Computed values

a-GaZnO (Ga:Zn = 5:1), O atom (bonded to 2 Ga and 1 Zn at 1.86 to 2.04 Å) (the lower in coupling of 2 such), quenched, defect-free, sample ID 2; r2SCAN (remark: such values missed their lab check; a learned potential made the glass); oxygen-17 quadrupolar coupling C_Q: 5.38 MHz; quadrupolar asymmetry: 0.27
amorphous InGaZnO4, O atom (neighbours Zn at 2.00 Å (which has 4 O), In at 2.10 Å (5 O), Ga at 2.16 Å (5 O), In at 2.19 Å (5 O); 2.13 Å from the defect) at an O vacancy holding one H (charge +1; as H on metal; the missing O was bonded to 1 In, 2 Ga and 1 Zn; nearest metals Ga at 1.8 Å, Zn at 2.1 Å, In at 2.3 Å, Ga at 2.3 Å and Ga at 3.4 Å); HSE06 on r2SCAN geometries (remark: such values missed their lab check; a learned potential made the glass); oxygen-17 quadrupolar coupling C_Q: -2.19 MHz; quadrupolar asymmetry: 0.85
amorphous In-Ga-Zn-O (In:Ga:Zn = 1:3:6), O atom (bonded to 1 Ga and 2 Zn; 3.07 Å from the defect) at interstitial H (charge -1; as a hydroxyl; nearest metals Ga at 2.3 Å, Zn at 2.4 Å, Zn at 2.5 Å, Zn at 2.6 Å and Zn at 2.6 Å); HSE06 on r2SCAN geometries (remark: such values missed their lab check; a learned potential made the glass; metals trap two of the electrons, and in HSE06 such forms are almost never as stable as charge +1; includes a lasting rearrangement of the glass); oxygen-17 quadrupolar coupling C_Q: 5.39 MHz
amorphous In-Ga-Zn-O (In:Ga:Zn = 2:1:1), O atom (bonded to 1 In and 2 Zn; to 1 In and 3 Zn without the defect; 3.56 Å from the defect) at an O vacancy (charge +2; the missing O was bonded to 2 In and 1 Ga; nearest metals In at 2.2 Å, Ga at 2.9 Å, Zn at 3.2 Å, In at 3.4 Å and Ga at 3.8 Å); r2SCAN (remark: such values missed their lab check; a learned potential made the glass); oxygen-17 quadrupolar coupling C_Q: -3.63 MHz; quadrupolar asymmetry: 0.86
amorphous In-Ga-Zn-O (In:Ga:Zn = 5:1:6), O atom (bonded to 1 Ga and 2 Zn; to 3 Zn without the defect; 3.25 Å from the defect) at interstitial H (charge -1; as a hydroxyl; nearest metals Zn at 2.3 Å, Zn at 2.4 Å, Zn at 2.8 Å, Zn at 2.8 Å and In at 2.8 Å); HSE06 on r2SCAN geometries (remark: such values missed their lab check; a learned potential made the glass; it may ionize in a larger cell; metals trap two of the electrons, and in HSE06 such forms are almost never as stable as charge +1; includes a lasting rearrangement of the glass); oxygen-17 quadrupolar coupling C_Q: 4.16 MHz
amorphous In-Ga-Zn oxide (In:Ga:Zn = 2:1:2), O atom (bonded to 3 In and 1 Ga; 3.28 Å from the defect) at an O vacancy holding one H (charge +1; as H on metal; the missing O was bonded to 1 In, 1 Ga and 2 Zn; nearest metals Zn at 2.0 Å, Zn at 2.0 Å, Ga at 2.2 Å, In at 2.9 Å and Zn at 3.1 Å); r2SCAN (remark: such values missed their lab check; a learned potential made the glass; includes a lasting rearrangement of the glass); oxygen-17 quadrupolar coupling C_Q: 3.03 MHz; quadrupolar asymmetry: 0.54
amorphous In-Ga-Zn-O (In:Ga:Zn = 4:1:1), O atom (bonded to 4 In; 3.41 Å from the defect) at interstitial H (charge +1; as a hydroxyl; nearest metals In at 2.3 Å, In at 2.6 Å, Zn at 2.6 Å, In at 2.6 Å and In at 2.8 Å); r2SCAN (remark: such values missed their lab check; a learned potential made the glass); oxygen-17 quadrupolar coupling C_Q: 2.17 MHz; quadrupolar asymmetry: 0.29
amorphous In-Ga-Zn oxide (In:Ga:Zn = 1:1:2), O atom (bonded to 1 In and 3 Zn; 3.73 Å from the defect) at an O vacancy (charge 0; the missing O was bonded to 1 In, 1 Ga and 2 Zn; nearest metals Ga at 1.7 Å, Zn at 1.7 Å, In at 1.8 Å, Zn at 2.3 Å and In at 3.4 Å); r2SCAN (remark: such values missed their lab check; a learned potential made the glass); oxygen-17 quadrupolar coupling C_Q: -2.78 MHz; quadrupolar asymmetry: 0.76
a-InGaO (In:Ga = 1:5), O atom (bonded to 1 In and 2 Ga; 2.61 Å from the defect) at an O vacancy (charge 0; the missing O was bonded to 3 Ga; nearest metals Ga at 1.5 Å, Ga at 1.8 Å, Ga at 2.1 Å, Ga at 3.2 Å and Ga at 3.5 Å); HSE06 on r2SCAN geometries (remark: such values missed their lab check; a learned potential made the glass); oxygen-17 quadrupolar coupling C_Q: 5.24 MHz
a-InGaO (In:Ga = 3:1), O atom (bonded to 2 In and 2 Ga; 3.54 Å from the defect) at an O vacancy holding one H (charge -1; as H on metal; the missing O was bonded to 3 In and 1 Ga; nearest metals In at 2.1 Å, Ga at 2.2 Å, In at 2.5 Å, In at 2.7 Å and In at 3.7 Å); LAK on r2SCAN geometries (remark: such values missed their lab check; a learned potential made the glass; it may ionize in a larger cell; metals trap two of the electrons, and in HSE06 such forms are almost never as stable as charge +1; the sign means little, as η is near 1); oxygen-17 quadrupolar coupling C_Q: -1.58 MHz
a-InGaO (In:Ga = 2:1), O atom (of a hydroxyl; neighbours Ga at 1.97 Å (which has 4 O), In at 2.32 Å (4 O), In at 2.41 Å (6 O); H at 1.006 Å; 1.01 Å from the defect) at interstitial H (charge -1; as a hydroxyl; nearest metals Ga at 2.4 Å, In at 2.4 Å, Ga at 2.4 Å, In at 2.7 Å and Ga at 2.7 Å); HSE06 on r2SCAN geometries (remark: such values missed their lab check; a learned potential made the glass; the structure isn't a minimum in HSE06; metals trap two of the electrons, and in HSE06 such forms are almost never as stable as charge +1); oxygen-17 quadrupolar coupling C_Q: -3.71 MHz; quadrupolar asymmetry: 0.72
amorphous In-Ga-Zn-O (In:Ga:Zn = 5:1:3), O atom (bonded to 1 Ga and 2 Zn at 1.82 to 1.95 Å), quenched, defect-free, sample ID 3; LAK on r2SCAN geometries (remark: such values missed their lab check; a learned potential made the glass); oxygen-17 quadrupolar coupling C_Q: -3.00 MHz
amorphous In-Ga-Zn-O (In:Ga:Zn = 4:2:3), O atom (bonded to 2 In and 2 Zn; 2.88 Å from the defect) at an O vacancy (charge 0; the missing O was bonded to 3 In and 1 Zn; nearest metals In at 1.9 Å, In at 2.2 Å, Zn at 2.3 Å, In at 2.3 Å and Zn at 3.2 Å); LAK on r2SCAN geometries (remark: such values missed their lab check; a learned potential made the glass; it may ionize in a larger cell); oxygen-17 quadrupolar coupling C_Q: 2.22 MHz
amorphous In-Ga-Zn-O (In:Ga:Zn = 1:2:1), O atom (bonded to 1 In and 2 Ga; to 1 In, 2 Ga and 1 Zn without the defect; 2.88 Å from the defect) at an O vacancy (charge +2; the missing O was bonded to 1 In, 2 Ga and 1 Zn; nearest metals Ga at 2.4 Å, Zn at 2.5 Å, In at 2.5 Å, Ga at 2.8 Å and Ga at 3.6 Å); HSE06 on r2SCAN geometries (remark: such values missed their lab check; a learned potential made the glass); oxygen-17 quadrupolar coupling C_Q: 4.71 MHz
amorphous In-Ga-Zn oxide (In:Ga:Zn = 3:1:1), O atom (bonded to 3 In; 2.69 Å from the defect) at an O vacancy (charge 0; the missing O was bonded to 2 In, 1 Ga and 1 Zn; nearest metals In at 1.4 Å, Ga at 1.7 Å, Zn at 2.5 Å, In at 2.5 Å and In at 3.7 Å); r2SCAN (remark: such values missed their lab check; a learned potential made the glass); oxygen-17 quadrupolar coupling C_Q: 5.63 MHz; quadrupolar asymmetry: 0.77
am-In2O3, O atom (bonded to 4 In; 2.53 Å from the defect) at an O vacancy holding one H (charge -1; as H on metal; the missing O was bonded to 3 In; nearest metals In at 1.4 Å, In at 1.9 Å, In at 2.3 Å, In at 3.1 Å and In at 3.8 Å); HSE06 on r2SCAN geometries (remark: such values missed their lab check; a learned potential made the glass; metals trap two of the electrons, and in HSE06 such forms are almost never as stable as charge +1); oxygen-17 quadrupolar coupling C_Q: 0.74 MHz